Calculated properties

B3LYP-D4/C-PCM gives transition state 2 of the Si(OH)3-GeH3 + NH2O⁻ reaction in aqueous solution (Si–Ge scission, cluster model of SiGe) (3 further explicit waters, etchant at 1 mol/L, associative path; at this point: Si-Ge breaks) a length of the Si–Ge bond to the leaving group of 3.029 Å and a magnitude of the imaginary vibrational frequency of 110 cm⁻¹.
B3LYP-D4/C-PCM predicts that the first transition state in the aqueous cleavage of the Si-Ge bond of SiH2(GeH3)-GeH3 (a cluster model of SiGe) by HF2⁻ (2 further explicit waters, etchant at 1 mol/L, associative path; at this point: Si-F forms) has a length of the Si–Ge bond to the leaving group of 2.389 Å, a magnitude of the imaginary vibrational frequency of 91 cm⁻¹, a length of the forming Si–F bond of 2.099 Å and an angle of the bond being formed to the leaving-group bond of 88 deg.
B3LYP-D4/C-PCM gives the third intermediate in the aqueous cleavage of the Si-Ge bond of Si(OH)3-GeH3 (a cluster model of SiGe) by water (helped by NH3) (3 further explicit waters, etchant at 1 mol/L, associative path; at this point: with the bond broken and a new group on the center) a length of the Si–Ge bond to the leaving group of 4.535 Å.
B3LYP-D4/C-PCM gives the transition state of neutral hydrolysis of the Si-Ge bond in SiH2(GeH3)-GeH3 (SiGe cluster) in aqueous solution (1 further explicit water, in pure water, direct path with no adduct; at this point: Si-O forms, Si-Ge breaks and H transfer) a length of the Si–Ge bond to the leaving group of 3.038 Å, a magnitude of the imaginary vibrational frequency of 122 cm⁻¹, a length of the forming Si–O bond of 1.767 Å and an angle of the bond being formed to the leaving-group bond of 78 deg.
B3LYP-D4/C-PCM predicts that the first transition state in the aqueous oxidation of the Si-Ge bond of Si(OH)3-GeH3 (a cluster model of SiGe) by H2O2 with HF (3 further explicit waters, etchant at 1 mol/L, its parts already together, multistep oxidation; at this point: Si-O forms and H transfer) has a length of the Si–Ge bond to the leaving group of 2.401 Å, a magnitude of the imaginary vibrational frequency of 168 cm⁻¹, a length of the forming Si–O bond of 2.083 Å and an angle of the bond being formed to the leaving-group bond of 82 deg.
B3LYP-D4/C-PCM gives the intermediate in the aqueous oxidation of the Si-Ge bond of Si(GeH3)2(OH)-GeH3 (a cluster model of SiGe) by peracetic acid with HF (3 further explicit waters, etchant at 1 mol/L, its parts already together, multistep oxidation; at this point: adduct) a length of the Si–Ge bond to the leaving group of 2.429 Å.
B3LYP-D4/C-PCM predicts that the third intermediate in the aqueous cleavage of the Si-Ge bond of SiH2(GeH3)-GeH3 (a cluster model of SiGe) by F⁻ with NH4⁺ (3 further explicit waters, etchant at 1 mol/L, its parts already together, associative path; at this point: with the bond broken and a new group on the center) has a length of the Si–Ge bond to the leaving group of 4.464 Å.